DFT results

| Formula | Symmetry | Case | Theory | Remark | Voronoi spin population of the atom [electrons] | N_s↑ − N_s↓ in the atom's PAW sphere [electrons] | Site-projected net spin of p character (PAW sphere) [electrons] | N_d↑ − N_d↓ in the atom's PAW sphere [electrons] |
|---|---|---|---|---|---|---|---|---|
| β-Si3N4 | P63/m | C on N's site next to Si on N's site, charge +1, spin 1/2, on the N site with 3 Si at a mean 1.73 Å and the N site with 3 Si at a mean 1.73 Å, about C1 symmetry, nucleus: Si with 3 N at 1.70 to 1.72 Å and 1 Si at 2.21 Å, 2.21 Å from the atom with the most spin | HSE06 | this charge is never the stable one | 0.036 | 0.003 | 0.013 | 0.005 |